Computed values

| compound | space group | case | theory | result |
|---|---|---|---|---|
| m-hafnium oxide | - | Ca incorporated on the Hf sublattice (CaHf), defect charge of -2 | DFT-HSE06 | distance from Ca to O (the 4th nearest O) 2.31 Å; stretching force constant between Ca and O (the 4th nearest O) 2.3 eV/Å²; distance from Ca to O (the 5th to 6th nearest O) 2.34 Å; stretching force constant between Ca and O (the 5th to 6th nearest O) 1.9 eV/Å²; distance from Ca to O (the 7th nearest O) 2.39 Å; stretching force constant between Ca and O (the 7th nearest O) 1.1 eV/Å² |
| cubic indium oxide | - | Ca incorporated on the In sublattice (CaIn), In(C2) site, q = -1 | DFT-PBEsol | distance from Ca to O (the 2 nearest O) 2.24 Å; stretching force constant between Ca and O (the 2 nearest O) 4.2 eV/Å²; distance from Ca to O (the 3rd to 4th nearest O) 2.31 Å; stretching force constant between Ca and O (the 3rd to 4th nearest O) 2.9 eV/Å²; distance from Ca to O (the 5th to 6th nearest O) 2.35 Å; stretching force constant between Ca and O (the 5th to 6th nearest O) 2.2 eV/Å² |
| indium gallium zinc oxide | R3m, No. 160 | Ca incorporated on the In sublattice (CaIn), ordered cell, defect charge -1 | DFT-HSE06 | distance from Ca to O (the 3 nearest O) 2.31 Å; stretching force constant between Ca and O (the 3 nearest O) 2.8 eV/Å²; distance from Ca to O (the 4th to 6th nearest O) 2.32 Å; stretching force constant between Ca and O (the 4th to 6th nearest O) 2.6 eV/Å² |